GGA-PBEsol predicts that Sr2GaO3H in I4mm has a mean electron effective mass of 0.46 electron masses. r²SCAN predicts that Al3NP2 in P63mc has a lattice constant a of 3.617 Å, a lattice constant c of 17.87 Å, a density of 2.574 g/cm³ and a mean distance to the nearest neighbour of 2.126 Å. GGA-PBEsol predicts that ScZnAlO4 in R3m (remark: doubtful) has a hole mass (harmonic mean over directions) of 1.763 m_e. HSE predicts that Ba2SrCaS4 in Cmmm has an energy of mixing from Sr3CaS4 and Ba3CaS4 in the Cmmm structure of 35.20 meV/atom. GGA-PBEsol gives Al4AsSb3 in R3m (in the unit cell of Ga4AsSb3) a lowest optical phonon at the zone centre (negative if imaginary) of 40.90 cm⁻¹. DFT-LDA gives Zr2PSe2 in C2/m a density of states within about 0.4 eV of the Fermi level of 0.336 states/eV per atom. HSE gives HfAlC2 in P4/mmm (-2.4% uniaxial strain parallel to [001]) (remark: without LO-TO splitting) a highest zone-center phonon frequency of 716 cm⁻¹. r²SCAN predicts that MgScIrNi in F-43m (remark: without LO-TO splitting) has a highest zone-center phonon frequency of 315 cm⁻¹. GGA-PBEsol predicts that Au3Ga2 in P-3m1 has a density of states within about 0.2 eV of the Fermi level of 0.294 states/eV per atom. GGA-PBEsol predicts that Ir4Ni in I4/m has an elastic constant C33 of 540.9 GPa, an elastic constant C44 of 232.4 GPa, a Poisson's ratio (Hill average) of 0.272, a longitudinal speed of sound in a polycrystal of 5.463 km/s, a transverse speed of sound in a polycrystal of 3.058 km/s and an elastic Debye temperature of 426.6 K. rVV10 gives Sn4S7Se in Cm (remark: without LO-TO splitting) a highest zone-center phonon frequency of 324 cm⁻¹. HSE predicts that K2Ba2BiSb in P-4m2 has a formation energy of -0.86 eV per atom.